Sc2InAl2N5 (space group I4mm), Ti substituting for Sc (site 2 of 2), 1 in 10 by DFT (r2SCAN) (remark: doubtful) => M_tot per cell 0.331 Bohr magnetons, largest on-site spin moment 0.160 Bohr magnetons
intermetallic Nb₂W₃Mo₂ (space group R3̄m), V_W⁰ (next to 6 Mo and 2 W), 28-atom cell by SCAN+rVV10 => density of states N(E) averaged over approximately E_F ± 0.4 eV 0.613 states/eV per atom
BaLiBO₃ (space group P2₁/c), Na_Li, 1 in 4 by DFT (PBEsol) => calculated largest energy gap near the Fermi level 4.357 eV, calculated HOMO-LUMO energy gap ΔE_HL 4.357 eV
PdAu3Al (space group C2/m), neutral Pd-on-Au antisite (next to 1 Al, 7 Au and 4 Pd), 30-atom cell by DFT (LDA) => density of states N(E) averaged over approximately E_F ± 0.4 eV 0.318 states/eV per atom
Cu₂CaSiS₄ (space group I4̄2m), Pd_Cu, 1 in 8 by DFT (LDA) => M_tot per cell 0.999 Bohr magnetons, largest on-site spin moment 0.387 Bohr magnetons
A-site-ordered perovskite Cu₃Fe₄SrO₁₂, V_O⁰, 40-atom cell, from the pure elements by DFT (PBEsol) (remark: doubtful) => E_form 2.6 eV
Zn₃Cd₃SeTe₅ (space group P3m1), Te_Zn⁰ (next to 1 Se and 3 Te), 36-atom cell by DFT (r2SCAN) => mean radial displacement of the defect's first coordination shell (positive outward) 0.319 Å, maximum host-atom displacement 0.499 Å
intermetallic Y₄RuCu₂Zn (space group R3̄m), Co_Cu, 1 in 8 by DFT (r2SCAN) => density of states N(E) averaged over approximately E_F ± 0.4 eV 0.622 states/eV per atom